{"compound": "UPO4Cl", "space_group": "Cmcm", "method": "r2SCAN+U", "modulus of the U atomic spin moment with SO coupling [Bohr magnetons]": 1.58, "total spin magnetization with SOC [μB per formula unit]": 1.89}
{"compound": "PuFeRa2O6", "space_group": "Fm-3m", "method": "r2SCAN+U", "modulus of the Fe atomic spin moment with SO coupling [Bohr magnetons]": 3.99, "modulus of the Pu atomic spin moment with SO coupling [Bohr magnetons]": 2.80, "total spin magnetization with SOC [μB per formula unit]": 7.83}
{"compound": "ReCoF6", "space_group": "R-3", "method": "r2SCAN+U", "modulus of the Co atomic spin moment with SO coupling [Bohr magnetons]": 2.63, "modulus of the Re atomic spin moment with SO coupling [Bohr magnetons]": 1.44, "total spin magnetization with SOC [μB per formula unit]": 0.06}
{"compound": "K3LiPu2O9", "space_group": "P-3m1", "method": "r2SCAN+U", "modulus of the Pu atomic spin moment with SO coupling [Bohr magnetons]": 1.19}
{"compound": "VRaSi2O7", "space_group": "I4/mmm", "method": "r2SCAN+U", "modulus of the V atomic spin moment with SO coupling [Bohr magnetons]": 0.70}
{"compound": "Fe4WSc", "space_group": "F-43m", "method": "DFT-r2SCAN", "modulus of the Sc atomic spin moment with SO coupling [Bohr magnetons]": 0.33, "modulus of the W atomic spin moment with SO coupling [Bohr magnetons]": 0.69, "modulus of the Fe atomic spin moment with SO coupling [Bohr magnetons]": 2.44, "total spin magnetization with SOC [μB per formula unit]": 7.95}
{"compound": "UY3Cs4Se8", "space_group": "R-3m", "method": "r2SCAN+rVV10", "modulus of the U atomic spin moment with SO coupling [Bohr magnetons]": 2.53, "total spin magnetization with SOC [μB per formula unit]": 2.88}
{"compound": "NpPdNaSe3", "space_group": "P21/m", "method": "r2SCAN+rVV10", "modulus of the Np atomic spin moment with SO coupling [Bohr magnetons]": 2.95}
{"compound": "UCu2Tl2Se4", "space_group": "C2/m", "method": "r2SCAN+rVV10", "modulus of the U atomic spin moment with SO coupling [Bohr magnetons]": 1.86, "total spin magnetization with SOC [μB per formula unit]": 1.88}
{"compound": "Ga2CuPtTi2", "space_group": "P-6m2", "method": "DFT-r2SCAN", "modulus of the Ti atomic spin moment with SO coupling [Bohr magnetons]": 0.63, "total spin magnetization with SOC [μB per formula unit]": 1.65}
{"compound": "Zr5Co2Bi", "space_group": "I4/mcm", "method": "DFT-r2SCAN", "modulus of the Co atomic spin moment with SO coupling [Bohr magnetons]": 0.39}
{"compound": "PuTlNa2O6", "space_group": "P21/c", "method": "DFT-r2SCAN", "modulus of the Pu atomic spin moment with SO coupling [Bohr magnetons]": 0.99}
{"compound": "CuBaIO6", "space_group": "P312", "method": "DFT-r2SCAN", "modulus of the Cu atomic spin moment with SO coupling [Bohr magnetons]": 1.00, "modulus of the O atomic spin moment with SO coupling [Bohr magnetons]": 0.14}
{"compound": "Co2Ta11Se8", "space_group": "Pnnm", "method": "DFT-r2SCAN", "modulus of the Co atomic spin moment with SO coupling [Bohr magnetons]": 1.26}
{"compound": "NpMgAc2S6", "space_group": "P21/c", "method": "r2SCAN+rVV10", "modulus of the Np atomic spin moment with SO coupling [Bohr magnetons]": 2.74, "total spin magnetization with SOC [μB per formula unit]": 2.87}
{"compound": "UHgCl4", "space_group": "C2/c", "method": "r2SCAN+rVV10", "modulus of the U atomic spin moment with SO coupling [Bohr magnetons]": 1.75, "total spin magnetization with SOC [μB per formula unit]": 1.89}